{"formula": "SrLaCuS3", "sg": "Pnma, #62", "case": "for T = 300 K", "xc": "r2SCAN", "median free path of the heat carriers [nm]": 26, "v_median of heat-carrying phonons [km/s]": 2.5, "median lifetime of heat-carrying phonons [ps]": 9.6}
{"formula": "dimagnesium tricarbide (Mg2C3)", "sg": "C2/m, #12", "case": "for T = 600 K", "xc": "r2SCAN", "median free path of the heat carriers [nm]": 7.5, "v_median of heat-carrying phonons [km/s]": 5.0, "median lifetime of heat-carrying phonons [ps]": 1.5}